Computed values

When a Ga atom (bonded to 4 O; 3.81 Å from the defect) at an O vacancy holding one H (charge +1; as H on metal; the missing O was bonded to 3 In; nearest metals In at 2.1 Å, In at 2.1 Å, In at 2.2 Å, Zn at 2.9 Å and Ga at 3.4 Å) in amorphous InGaZnO₄ quenched at 3 K/ps is calculated with LAK on r2SCAN geometries (remark: such values missed their lab check; a learned potential made the glass), the ⁷¹Ga NMR quadrupolar coupling parameter C_Q is -18.1 MHz.